Computed values

Compound & Space group & Case & Functional & Remark & Result \\
\hline
zinc-blende SiGe & F-43m & interstitial Mn, an ordered alloy, charge +2, spin 5/2, about Td symmetry, nucleus: Si with 4 Ge at 2.40 Å, 6.07 Å from the atom with the most spin, mean of 12 alike & HSE & the isotropic part lacks core polarization & ²⁹Si a_iso -0.34 MHz; ²⁹Si anisotropic HFCC A_aniso (A∥ = A_iso + 2A_aniso) -0.16 MHz \\
gaseous Ru(vtms)(CO)3 & - & name: tricarbonyl(vinyltrimethylsilane)ruthenium & ωB97X-D3(BJ) & - & shortest distance from the central ruthenium atom to a ligand carbon atom 1.842 angstrom; longest Ru–C distance from the central atom to a ligand 2.161 angstrom; minimum C-Ru-C angle 91 degrees; largest ∠C–Ru–C 107 degrees; smallest C-Ru-vtms angle 90 degrees; largest C-Ru-vtms angle 132 degrees \\
monoclinic ZrO2 & #14 & Ta–La defect pair (Ta_Zr–La_Zr), charge -1, spin 1/2, about C1 symmetry, nucleus: O with 1 Zr at 2.02 Å, 1 Ta at 2.03 Å and 1 La at 2.41 Å, 2.03 Å from the atom with the most spin & DD-PBE0 on HSE06 geometries & - & Fermi contact hyperfine coupling a_iso of ¹⁷O 5.04 MHz; anisotropic ¹⁷O hyperfine coupling constant b (A∥ = a + 2b) -2.50 MHz; quadrupolar coupling constant χ of oxygen-17 -1.95 MHz; atomic spin population (Voronoi partitioning) 0.033 electrons \\
ferroelectric o-phase (Pca21) Hf0.5Zr0.5O2 (001) layer between two grounded W (110) contacts & - & 8 cation planes thick, ordered alloy, bcc W strained to fit the film, abrupt single-domain model, polarization counted from cubic fluorite, with Sr in place of all the outermost cations and 1 O removed for each outermost cation at its top interface, polarized away from the top interface & RPBE on r²SCAN+rVV10 geometries & not checked against measurements & out-of-plane electric field Ez inside the film (negative if antiparallel to P) 5.3 MV/cm \\
ruthenium aluminide & #221 & F-O complex (off-center substitutional F at the Ru site, interstitial O), CsCl type structure, 108-site supercell, 4.54 Å apart, sharing no host neighbours, F beside 2 Al, O beside 2 Al and 4 Ru & PBEsol on rescaled r²SCAN geometries & not checked against measurements; may include binding to the vacancy beside F; may not be converged with the k-mesh & binding energy Eb (positive values indicate an attractive interaction) 0.051 eV \\
gas-phase reaction NbCp(CO)4 → NbCp(CO)3 + CO & - & - & a collision-limit estimate on r²SCAN-D4//PBE0-D3(BJ) with Lindemann falloff & not checked against measurements; a ground state's spin is unsure; the products need a change of spin & common logarithm of an upper bound to k in s⁻¹ at 300 °C, N2 bath gas at 100 Pa -0.1 \\
alpha-quartz SiO2 & P3221 & S on O's site next to interstitial F, in its lowest form at each charge & r²SCAN & not checked against measurements & (0/−) defect level above the top of the valence band 2.87 eV; pressure coefficient of the (0/-1) charge transition level with respect to the valence band edge 3 meV/GPa; linear pressure coefficient of E_CBM − ε(0/-1) 90 meV/GPa \\
α-Al2O3 & - & Mn interstitial (Mn_i), +3 charge state with 2 unpaired e⁻ & r²SCAN & - & on-site force constant of Mn along the softest direction 38.0 eV/Å²; intermediate principal on-site spring constant k_mid of manganese 38.0 eV/Å²; on-site force constant of Mn along the stiffest direction 42.0 eV/Å² \\
C1 Si1 & #216 & substitutional Cu on the Si site at the Si core of a Lomer dislocation, Burgers vector 1/2⟨110⟩, line along ⟨110⟩, glide plane (001), core structure: 5/7 ring, one defect per 12.3 Å of line & r²SCAN & not checked against measurements; the crystal between the cell's cores is strongly sheared & core-site defect level (+1/0) above bulk Ev 0.51 eV; core-site defect level (0/-1) above bulk Ev 0.79 eV; bulk defect level (+1/0) above Ev 0.08 eV; bulk defect level (0/-1) above Ev 1.10 eV; bulk defect level (-1/-2) above Ev 1.68 eV \\
elementary step SiH2(CH3)2* + * → SiH2CH3* + CH3* on Ni(111) & - & - & harmonic transition-state theory on r²SCAN+rVV10//rev-vdW-DF2 & the same calculation in rev-vdW-DF2 missed its lab check on barriers; the path may rise further; it probably has a faster way to split; only an estimate, as no saddle converged; further bonds break past the saddle & log10 kf(200 °C) in s⁻¹ 11.4; log10 kf(300 °C) in s⁻¹ 11.5; log10 kf(400 °C) in s⁻¹ 11.6; log₁₀(k_−1/s⁻¹), reverse step, per site with θ = 1 for each reacting adsorbate, T = 300 °C -2.4; log10 of the reactive sticking coefficient at 300 °C -0.5 \\
wurtzite AlN & P63mc & Mn on Al's site, charge +1, spin 3/2, about Cs symmetry, nucleus: Mn with 4 N at 1.87 to 1.90 Å, part of the defect and with the most spin & r²SCAN on HSE06 geometries & transition-metal guests' couplings missed their lab check; the orbital term is left out, and may be large & isotropic hyperfine constant a of ⁵⁵Mn -69.3 MHz; dipolar part T of the ⁵⁵Mn hyperfine interaction (A∥ = a_iso + 2T) -24.1 MHz \\
SiH4* dissociation to SiH3* + H* on the (112) face of Si-terminated tetragonal MoSi2 carrying 1.8 C6H6 per nm² & - & 1.65 nm² surface supercell & r²SCAN+rVV10//rev-vdW-DF2 & not checked against measurements; an adsorbed state may be short-lived & surface reaction energy ΔE, each adsorbate in its own cell -0.72 eV \\
clean copper (100) surface & - & ordered monolayer of the thiol C11H25NS (R-SH → RS* + ½ H2, R = 11-aminoundecyl), surface density 4.51 molecules per nm², 2 in each cell & rev-vdW-DF2 & this kind of calculation missed its lab check; without the metal adatoms that real thiolates bind & d_SAM (top uncoated-surface atom to top adsorbate atom, excl. H) 14.1 angstrom \\
insertion channel of the gas-phase SiF2 + MoOCl3 reaction leading to MoO(SiClF2)Cl2 & - & - & ωB97M-V//ωB97X-D3(BJ) & this method missed its lab check on transition metals' reaction enthalpies & enthalpy of reaction at 298 K -158.5 kJ/mol; reaction Gibbs free energy (T = 100 °C, p = 1 bar) -91.7 kJ/mol; reaction Gibbs free energy (T = 200 °C, p = 1 bar) -73.1 kJ/mol; reaction Gibbs free energy (T = 300 °C, p = 1 bar) -54.7 kJ/mol; reaction Gibbs free energy (T = 400 °C, p = 1 bar) -36.3 kJ/mol \\
N diffusion along the coincidence interface of Ir(111) with Si-terminated 3C-SiC(111) & - & matched at 4:3 surface cells, rotated by 30°, SiC strained by 1.9% and 1.9% & GGA-PBEsol & the same calculation in r2SCAN missed its lab check; an idealized interface & energy of substitutional N relative to the lowest-energy N configuration there 1.03 eV; interstitial nitrogen energy relative to the most stable nitrogen state there 0.00 eV \\
Hf1 O4 Si1 & #141 & Ti–P defect pair (Ti_Hf–P_Si), charge -1, spin 1, about Cs symmetry, nucleus: O with 1 Si at 1.61 Å, 1 Hf at 2.13 Å and 1 Ti at 2.22 Å, 2.22 Å from the atom with the most spin & r²SCAN on HSE06 geometries & in a test radical the isotropic part was over 25% off the all-electron value & Fermi contact hyperfine coupling a_iso of ¹⁷O 1.18 MHz; anisotropic ¹⁷O hyperfine coupling constant b (A∥ = a + 2b) 0.22 MHz \\